Crystal & Space group & Case & Method & Result \\
\hline
CoNiPd2As2 & Ibam & - & r²SCAN & real part of the relative permittivity at 633 nm 2.6; imaginary part of the relative permittivity at 633 nm 16 \\
C14 ZrOs2 & - & - & r²SCAN & plasma energy ħω_p 2.99 eV; root-mean-square Fermi velocity 2.66 ×10⁵ m/s; ρ_0λ product 16.2 ×10⁻¹⁶ Ω m²; smallest intraband plasma frequency 2.63 eV; ħω_p (max) 3.59 eV; resistivity × MFP along the best axis 11.7 ×10⁻¹⁶ Ω m² \\
manganese dicyanamide (MnC4N6) & - & - & r²SCAN & average partial charge on manganese by Bader partitioning 1.60 e; average partial charge on carbon by Bader partitioning 1.78 e; average partial charge on nitrogen by Bader partitioning -1.45 e \\
GaCrTeO6 & P42nm & - & r2SCAN+U & absolute local spin moment on Cr including SOC 2.43 μ_B \\
NaV2O4 & C2/c & - & HSE & calculated minimum direct band gap 1.23 eV \\
KCu(CO3)2 & R-3 & - & r²SCAN & m_e* in the ab plane 11 m_0 \\
LiMn2(P2O7)2 & P1 & - & r2SCAN+U & manganese 3d occupation number per atom 4.8; manganese 3d band centre (filled states only, valence band top at zero) -4.53 eV; phosphorus 3p occupation number per atom 1.1; phosphorus 3p band centre (filled states only, valence band top at zero) -6.08 eV; oxygen 2p occupation number per atom 5.0; oxygen 2p band centre (filled states only, valence band top at zero) -3.77 eV \\
RbAgPuTe2S & P21/m & - & r2SCAN+rVV10 & atomic volume 31.3 A^3/atom \\
HfTaNiSi2 & C2/m & - & r²SCAN & calculated band gap including spin-orbit coupling 0.00 eV \\
BaGaBi2 & P4/mmm & - & r2SCAN+rVV10 & magnitude of the Ga quadrupole coupling constant 12.8 MHz; highest NQR transition frequency for Ga 6.41 MHz; EFG V_zz (Bi) -59.0 ×10²¹ V/m²; quadrupole asymmetry parameter for bismuth 0.95; magnitude of the Bi quadrupole coupling constant 602 MHz; highest NQR transition frequency for Bi 92.6 MHz \\
NaAc2PaSe6 & R3 & - & r2SCAN+rVV10 & EFG V_zz (Na) 0.24 ×10²¹ V/m²; quadrupole asymmetry parameter for sodium 0.00; magnitude of the Na quadrupole coupling constant 0.600 MHz; highest NQR transition frequency for Na 0.300 MHz; EFG V_zz (Pa) 1.48 ×10²¹ V/m²; quadrupole asymmetry parameter for protactinium 0.00 \\
RbMnSbCl6 & P312 & - & r2SCAN+U+rVV10 & magnetic moment per atom 0.00 Bohr magnetons per atom \\
LaScIr2Ga2 & P-3m1 & iridium-193 Mössbauer spectra & r²SCAN & isomer shift (IS) at the Ir site relative to Ir metal 1.09 mm/s \\
LaPtSn2 & Immm & - & r²SCAN & density of states at the Fermi level 0.38 per eV per atom \\
HfZrRh & I4mm & - & r²SCAN & Hf 5d PDOS at E_F (states/eV/Hf atom) 0.56; Zr 4d PDOS at E_F (states/eV/Zr atom) 0.60; Rh 4d PDOS at E_F (states/eV/Rh atom) 0.57 \\
Ti4Co2Ga5 & P2/m & - & r²SCAN & ΔH_f -0.45 eV atom⁻¹ \\
CsRbSr2As2 & P4mm & - & HSE & calculated minimum direct band gap 1.74 eV; calculated band gap including spin-orbit coupling 1.50 eV \\
Tl3NpF7 & Cm & - & r²SCAN & absolute local spin moment on Np including SOC 2.45 μ_B \\
Cu3Co3Se8 & R-3m & - & r²SCAN & average interband contribution to Im(ε) in the 800–2500 nm range 21 \\
Ca4Al6CrO16 & I-4 & - & r²SCAN & EFG V_zz (Ca) 3.63 ×10²¹ V/m²; quadrupole asymmetry parameter for calcium 0.47; magnitude of the Ca quadrupole coupling constant 3.58 MHz; highest NQR transition frequency for Ca 0.750 MHz; EFG V_zz (Cr) -0.68 ×10²¹ V/m²; quadrupole asymmetry parameter for chromium 0.00 \\
TiCoPdCu & P4mm & - & r²SCAN & atomic volume 13.2 A^3/atom \\
Ca4MgAu5 & P4/mmm & - & r²SCAN & minimum Mg–Au interatomic distance 2.90 angstrom; minimum Ca–Au interatomic distance 3.10 angstrom \\
NpS2Br2 & C2/m & - & r2SCAN+rVV10 shifted to the HSE06 gap & refractive index at 7° from [001] at a wavelength of 589 nm 2.39; n (λ = 589 nm, E nearly ⊥ bc) 2.50; 589 nm refractive index along an indicatrix axis inclined at 4° to b 3.04 \\
Na3Mg2NpO6 & C2/m & - & HSE & calculated bandgap 3.10 eV \\